We ran PBE on BiKSr (F4̄3m, cubic) and found that its formation energy per atom is -0.6 eV atom⁻¹.
When Ge₄MnTe₅ (Pmn2₁, orthorhombic) is calculated with r2SCAN, the formation energy per atom is -0.1 eV atom⁻¹.
When Lu₂Os₃Re (P6₃/mmc, hexagonal) (spin-unpolarized) is calculated with r2SCAN, the formation energy per atom is -0.4 eV atom⁻¹.
When GeIr₂Sr (R3̄m, rhombohedral) is calculated with r2SCAN, the formation energy per atom is -0.5 eV atom⁻¹.
We ran r²SCAN+rVV10 on rhombohedral cesium germanium triiodide and found that its formation energy per atom is -0.9 eV atom⁻¹.
When nickel oxide hydroxide (Cm, monoclinic) is calculated with r²SCAN+U, the formation energy per atom is -1.0 eV atom⁻¹. In the lab, NiO(OH) (phase not stated) shows a formation enthalpy of -391.2 kJ/mol, or -1.014 eV/atom (298 K).
When potassium germanium chloride (P2₁3, cubic) is calculated with r²SCAN+rVV10, the formation energy per atom is -1.5 eV atom⁻¹.
We ran r²SCANh on CuGa₂LiO₄ (Pc, monoclinic) and found that its formation energy per atom is -1.8 eV atom⁻¹.